DFT results

Formula	Symmetry	Functional	Average distance from the Ca site to its 16 nearest neighbors [Å]
CaZn2N2	P2/m	r2SCAN	2.953